## monoclinic ZrO2 [P21/c], N on O's site next to Y on Zr's site, charge +1, spin 1/2, on the O site with 3 Zr at a mean 2.09 Å, about C1 symmetry, nucleus: Zr with 7 O at 2.04 to 2.30 Å, 3.14 Å from the atom with the most spin
r2SCAN on HSE06 geometries results
remark: the isotropic part is numerically unsure by about 3 MHz; the isotropic part lacks core polarization; in a test radical the isotropic part was over 25% off the all-electron value
isotropic ⁹¹Zr hyperfine coupling a: -16.1 MHz